Computed values

Ge5SnN8 (Pm), +1% biaxial strain in the (100) plane, other dimensions held | DFT-PBEsol | electron effective mass: 0.18 electron masses
InGaSe2 (R3m) | r2SCAN+D3(BJ) | electron effective mass: 0.13 electron masses
Ge2C3 (R-3m) | DFT (r2SCAN) | electron effective mass: 0.18 electron masses
TiP2S6 (Fdd2) | DFT (r2SCAN) (remark: doubtful) | electron effective mass: 2.30 electron masses
Sn3SiO8 (R-3), +3% uniaxial strain along [11-20] | vdW-DF-cx | electron effective mass: 0.12 electron masses
strontium copper tellurate (I4/m) | DFT-PBEsol (remark: doubtful: the gap is so narrow that the bands may be inverted) | electron effective mass: 2.14 electron masses
antifluorite dilithium telluride, at 1.5 GPa | DFT-PBE | electron effective mass: 0.35 electron masses
cuprous iodide (P3m1), +2% biaxial strain in the (0001) plane | GLLB-SC | electron effective mass: 0.23 electron masses; vs measured: unstrained CuI (γ, zincblende, F-43m): electron mass = 0.3 m_e